Compound, Symmetry, Functional, Calculated smallest valence-to-conduction band gap at the same k-point [eV]
HgAu2SiS3Se, Cm, B1WC, 1.444